DFT results

Within DFT-HSE06, a Cl–vacancy defect pair (ClC–VC) in 4H-SiC (C(k) and C(k) sites, total magnetization 0 μ_B (q = +3) and 1 μ_B (q = +2), metastable structure at q = +3) (remark: such barriers missed their lab check, and real ones can be far lower) is found to have an activation barrier for capture of an electron at charge +3, Marcus model of 1.00 eV, a classical hole trapping barrier from configuration-coordinate potential energy curves, defect charge +2 before capture of 0.09 eV and a Marcus hole-capture barrier, q = +2 of 0.06 eV.
Within r2SCAN+rVV10, an N atom (in C6H17N2OZr; bonded to 2 C and Zr, and to Ga of the surface) of the adsorbed product of the step O-Zr(NEtMe)3* + H2O → O-Zr(NEtMe)2(OH)* + HNEtMe (earlier: Zr(NEtMe)4 binds at O-H and loses NEtMe as HNEtMe) on amorphous InGaZnO4 with 6.9 OH per nm² (coverage 0.86 per nm²) (remark: one small patch, and a learned potential made the glass; the surface is metastable, as it has a lower form; the product may have lower forms) is found to have a d_min(N–C) of 1.48 Å, a longest N–C bond length of 1.49 Å, a d(N–Zr) of 2.39 Å, a N–Ga(surf) bond length of 1.95 Å and a height above the topmost non-hydrogen atom of the adsorbate-free surface of 0.3 Å.
Within r2SCAN+rVV10//rev-vdW-DF2, CF₃C(O)O* → CF₃CO* + O* on Rh(211) (remark: not checked against measurements; the slab's lower magnetic state isn't used) is found to have a reaction energy with each species adsorbed separately of 0.20 eV.
Within ωB97X-D3(BJ), gaseous AsH2(SH)⁻ (doublet, anion of: (sulfanyl)arsine) is found to have an arsenic–hydrogen distance (centre to ligand) of 1.521 Å, an arsenic–sulfur distance of 2.884 Å, an angle between two As–H bonds of 92 ° and a θ(H–As–S) of 88 °.
one tungsten atom on an unsupported 1T-SnS₂ monolayer with two sulfur vacancies, one on each side, at the closest possible distance (at the energy maximum along the penetration reaction coordinate) was studied in r2SCAN+rVV10, where its sheet deformation energy equals 5.90 eV.
Within ωB97M-V/SMD//B3LYP-D4, the aqueous cleavage of the Ti-O bond of Ti(OH)3-OTi(OH)3 (a cluster model of TiO2) by NH3 (3 further explicit waters, etchant at 1 mol/L, a path on which the metal first binds the new group) (remark: this method missed its lab check; the metal has fewer neighbors than in many solids, so may react far more easily than its film; the metal may hold too few waters; ωB97M-V's barriers on metals are below measured ones; forms with a further bridge, which can be much lower, were left out) is found to have a gas-phase electronic component of the free-energy barrier at 25 °C of 61.1 kJ mol⁻¹, a contribution of implicit solvation to the free energy of activation at 25 °C of -4.7 kJ mol⁻¹, a ZPE contribution to ΔG‡ at 25 °C of -7.3 kJ mol⁻¹, a thermal enthalpy contribution to the Gibbs free energy of activation at 25 °C of -2.2 kJ mol⁻¹ and a −TΔS contribution to ΔG‡ at 25 °C of 6.8 kJ mol⁻¹.
the gas-phase reaction C6H5NH2 + Si(O)(OSiH3)2 → Si(OH)(OSiH3)2(NHC6H5) (second reactant: a molecular model of a silanone, which is an Si=O; surface modeled: silica) was studied in PW6B95-D3(BJ)//ωB97X-D3(BJ) (remark: not checked against measurements), where its heat of reaction ΔH at 298 K equals -261.1 kJ mol⁻¹.
Within DFT-r2SCAN, Cl substituting for Mo at the coincidence interface of tetragonal MoSi2(110) with Ti(0001) (one solute atom per 0.71 nm², matched at 4:9 surface cells, rotated by 0.1°, Ti strained by 2.8% and 2.5%) (remark: this method missed its lab check; an idealized interface, with no sites tried inside the Ti; the conductor would break within itself first) is found to have a Rice-Wang ΔW_sep per solute, solute retained on the cleaved MoSi₂ surface (< 0 embrittling) of -2.27 eV and a segregation-induced change in W_sep per unit area (solute staying on the MoSi₂ fracture surface) of -0.51 J m-2.
Within transition-state theory on r2SCAN+rVV10, the reaction C2H5* + H2O → C2H6 + OH* at a full inhibitor layer of iodoethane (bound by EtI → C2H5* + I*; 2.7 per nm²) on clean copper (111) surface (supercell area 1.48 nm², p_gas = 10 Pa) (remark: this method missed its lab check on layers' densities and losses) is found to have a lg(r_net / s⁻¹) per site, competing pathways excluded, T = 150 °C of -3.2, a lg(r_net / s⁻¹) per site, competing pathways excluded, T = 250 °C of -2.4, a lg(r_net / s⁻¹) per site, competing pathways excluded, T = 350 °C of -1.8 and a lg(r_net / s⁻¹) per site, competing pathways excluded, T = 450 °C of -1.3.
A Co-for-Hf substitution (CoHf) in ordered Hf₀.₅Zr₀.₅O₂ (Pc) (spin magnetic moments of 2 and 3 μB in charge states +1 and 0, respectively, metastable in charge state 0) was studied in DD-r2SCAN (remark: the same atoms are lower as another defect; such values missed their lab check), where its energy released on relaxing charge state +1 from the equilibrium geometry of charge state 0 to its own equals 1.29 eV, its Huang–Rhys factor in charge state +1, starting from the geometry of charge state 0 equals 33, its effective phonon energy at charge +1, +1/0 configuration coordinate equals 34 meV, its energy released on relaxing charge state 0 from the equilibrium geometry of charge state +1 to its own equals 1.07 eV, its Huang–Rhys factor in charge state 0, starting from the geometry of charge state +1 equals 29 and its effective phonon energy at charge 0, +1/0 configuration coordinate equals 31 meV.
Within PBEsol ΔSCF on r2SCAN+rVV10 geometries, an O atom (bonded to C, and to Al of the surface) of intact adsorbed acetic acid on clean AlN(101̄0) (at a coverage of 1.08/nm²) (remark: its lab check passed, but had no case like this; at best metastable, as a reacted form is lower) is found to have an EB(O 1s) (adsorbate-free surface E_vac = 0, calibrated to one experimental line) of 535.40 eV.
Within PW6B95-D3(BJ)//ωB97X-D3(BJ), the prereaction complex for the ligand exchange MoO₂Br₂(g) + BH₃(g) → MoH(O)₂Br(g) + BH₂Br(g) (spin-zero state) (remark: not checked against measurements) is found to have a ΔH_298 with respect to the isolated reactants of -89.4 kJ mol⁻¹.
Within r2SCAN + a Boltzmann size-effect model, HfCo₂Si₂ (I4/mmm) ((101)-oriented single crystal, current in the (101) plane at 90° to [010], completely diffuse boundary scattering at the surfaces) (remark: not checked against measurements; its bulk resistivity comes from a calculation that missed its lab check) is found to have a line resistivity at 295 K (5 nm CD, aspect ratio 1) of 24.7 uOhm cm, a line resistivity at 295 K (10 nm CD, aspect ratio 1) of 16.5 uOhm cm and a line resistivity at 295 K (20 nm CD, aspect ratio 1) of 12.5 uOhm cm.
cation-deficient wurtzite Al₀.₇₅Sc₀.₂₅N with 2.08% of cation sites vacant to compensate O on 6.25% of anion sites ((0001)-oriented film at +3% biaxial strain, single Al₃₅Sc₁₂N₄₅O₃ special quasirandom structure, monodomain) was studied in DFT-PBEsol (remark: not checked against measurements), where its piezoelectric tensor component e33 equals 3.14 C m⁻², its piezoelectric tensor component e31 equals -0.57 C m⁻², its piezoelectric tensor component e15 equals -0.10 C m⁻² and its effective piezoelectric stress coefficient e31,f of a clamped film equals -3.02 C m⁻².
Within r2SCAN on r2SCAN+rVV10 geometries, a C atom (bonded to 3 H and C; one of 2 alike) of intact adsorbed Ru(EtCp)2 on adsorbate-free Mo(110) (at a coverage of 0.89/nm²) (remark: partly dissociated, with a bond stretched by over 18%) is found to have a ground-state partial charge on C from Bader analysis of -0.09 e, a Bader charge of C with the core hole (hole charge included) of -1.13 e and a core-hole-induced increase in the adsorbate's Bader electron count (overestimates CT) of 0.61.
a single Co adatom on a single pseudomorphic layer of Cu on Ru(0001) was studied in transition-state theory on PBEsol with r2SCAN+rVV10's prefactor (remark: not checked against measurements; the added element's arrangement is assumed; only a scale, as the barrier is under 3 kT), where its rate constant k_hop(25 °C) per path, easiest direction equals 2e+11 s⁻¹, its rate constant k_hop(100 °C) per path, easiest direction equals 3.3e+11 s⁻¹, its rate constant k_hop(250 °C) per path, easiest direction equals 5.9e+11 s⁻¹ and its rate constant k_hop(400 °C) per path, easiest direction equals 8.1e+11 s⁻¹.